Calculated properties

| Formula | Space group | Case | Functional | Result |
|---|---|---|---|---|
| Ag2 Co1 Si1 Te4 | I-42m | biaxially strained by +0.8% in the (001) plane | DFT-r2SCAN | cell volume per atom 29.4 Å³/atom |
| Hg2MgSTe2 | I-4m2 | +0.5% biaxial strain in the (110) plane | DFT-PBEsol | cell volume per atom 31.1 Å³/atom |
| C10H4N2S2 | P-1 | biaxially strained by -1% in the (010) plane | DFT (LDA) | electron effective mass m* 2.23 mₑ |
| Mg1 S5 Se1 Zn5 | P3m1 | - | DFT-PBEsol | cell volume per atom 20.3 Å³/atom |